Calculated properties

HSE06+D3(BJ) gives a free-standing 2D crystal of NbSn2PtS8 (P2/m, No. 10) (1L) (remark: doubtful) a density of states within about 0.2 eV of the Fermi level of 0.198 states/eV per atom.
LDA predicts that a (100)-oriented Ti2VSi2 surface (P4/mbm, No. 127) (6.4 Å slab) has a density of states within about 0.2 eV of the Fermi level of 1.302 states/eV per atom, a largest spin moment on one atom of 0.001 μB and a spin polarisation near the Fermi level of -3.23 %.
HSE06 gives a (10-10)-oriented Y3RhIn2Al3 surface (P-62m, No. 189) (6.2 Å slab) (remark: doubtful) a density of states within about 0.2 eV of the Fermi level of 0.676 states/eV per atom.
rev-vdW-DF2 predicts that LaSc5Al4 (P4/mmm, No. 123) has a density of states within about 0.2 eV of the Fermi level of 0.584 states/eV per atom.
r²SCAN+SOC predicts that MgY2Se3 (I4/mmm) has a density of states within about 0.2 eV of the Fermi level of 0.286 states/eV per atom.
BEEF-vdW predicts that a (010)-oriented Zr5TiZn6 surface (Cmmm, No. 65) (20.7 Å slab) has a density of states within about 0.2 eV of the Fermi level of 0.606 states/eV per atom.
PBEsol predicts that a (010)-cut slab of VHf3NbC5 (thickness ≈ 9 Å, indices referred to the ordered cell) has a density of states within about 0.2 eV of the Fermi level of 0.234 states/eV per atom.
r2SCAN gives Ba3SrCa2 (P4/mmm) a density of states within about 0.2 eV of the Fermi level of 1.619 states/eV per atom.
r²SCAN+D3(BJ) gives a free-standing 2D crystal of NbPtS2Se2 (Pm, No. 6) (3-layer) a density of states within about 0.2 eV of the Fermi level of 0.522 states/eV per atom.
optPBE-vdW predicts that a (010)-oriented Ti4Ni2P3 surface (Amm2, No. 38) (21.4 Å slab) has a density of states within about 0.2 eV of the Fermi level of 0.626 states/eV per atom.
rMS-RPBEl gives the (10-10) surface of Li2BaMg2Si2 (R-3m) (5.2 Å film) a density of states within about 0.2 eV of the Fermi level of 0.353 states/eV per atom.
r2SCAN gives a (101)-oriented Mg4HfAg5 surface (P4/mmm, No. 123) (9.4 Å slab) a density of states within about 0.2 eV of the Fermi level of 0.459 states/eV per atom.
PBEsol gives a (100)-cut slab of BaPdSn3 (ca. 10 Å thick, outermost palladium exchanged for nickel) (remark: doubtful) a density of states within about 0.2 eV of the Fermi level of 0.544 states/eV per atom.
r2SCAN predicts that Mg3Y3CuGe2 (P-62m) (remark: doubtful) has a density of states within about 0.2 eV of the Fermi level of 0.236 states/eV per atom.
TASK predicts that a (100)-oriented BaAl2Sn2 surface (I4/mmm, No. 139) (9.3 Å slab) (remark: doubtful) has a density of states within about 0.2 eV of the Fermi level of 0.346 states/eV per atom.
PBEsol predicts that a (010)-oriented Ta2WMo2 surface (Fmm2, No. 42) (6.8 Å slab) has a density of states within about 0.2 eV of the Fermi level of 1.003 states/eV per atom.